DFT results

When Er2CuAl3 (R-3m) (-0.8% uniaxial strain along [0001]) is calculated with DFT-LDA, the magnetic moment is 0.81 μB per atom.
We ran mBJ on Sc2O2Se (I4/mmm) (under an applied pressure of 15 GPa) and found that its computed smallest direct gap is 3.046 eV.
We ran MACE-MPA-0 (machine-learned potential) on ScGa2AlO6 (Cm) and found that its shear modulus (Hill average) is 72.24 GPa, its Young's modulus (Hill average) is 187.1 GPa, its Poisson's ratio (Hill average) is 0.295, its longitudinal speed of sound in a polycrystal is 7.408 km/s, its transverse speed of sound in a polycrystal is 3.995 km/s and its elastic Debye temperature is 592.1 K.
When FeCo (Cmmm) is calculated with DFT (PBE) (remark: doubtful: it includes the strain energy of another functional's geometry), the energy relative to the CsCl type structure is 52.75 meV/atom.
When Ni2CoRuSi8 (R3m) is calculated with GFN1-xTB (tight binding), the volume is 14.9 Å³ per atom.
We ran optB88-vdW on SnSi4C5 (R3m) (remark: doubtful: it includes the strain energy of another functional's geometry) and found that its formation energy is 0.05 eV per atom.
We ran DFT (PBEsol) on AgCo4 (C2) (shear strain of +4.5% between the [100] and [010] directions) and found that its density of states within about 0.2 eV of the Fermi level is 1.014 states/eV per atom, its spin polarisation near the Fermi level is -68.39 %, its largest spin moment on one atom is 1.681 μB, its energy relative to the unstrained cell is 4.915 meV/atom and its shear stress is 2.894 GPa.
We ran DFT (PBE) on Zr3CN2 (P-3m1) (biaxially strained by -0.75% in the (11-20) plane) and found that its computed band gap is 0.00 eV.